Computed values

TASK run on V_As near the Al₂O₃/As-terminated In₀.₅Ga₀.₅As(001) interface, 1.1 Å below the upper Al₂O₃/As-terminated In₀.₅Ga₀.₅As(001) interface (interface 1), in the In₀.₅Ga₀.₅As (remark: one site in one model; a metastable level in HSE06; the same calculation in HSE06 missed its lab check) finished: thermodynamic charge transition level ε(+3/+2) referenced to the In₀.₅Ga₀.₅As valence band maximum = 0.24 eV